DFT results

isolated Co adatom on strained Ir(111) (in-plane ε_xx = ε_yy = −3%) by transition-state theory on PBEsol with r²SCAN+rVV10's prefactor (remark: not checked against measurements) → per-path rate constant for hopping in the lowest-barrier direction at 25 °C 1e+09 s⁻¹, per-path rate constant for hopping in the lowest-barrier direction at 100 °C 4.7e+09 s⁻¹, per-path rate constant for hopping in the lowest-barrier direction at 250 °C 2.7e+10 s⁻¹, per-path rate constant for hopping in the lowest-barrier direction at 400 °C 7.1e+10 s⁻¹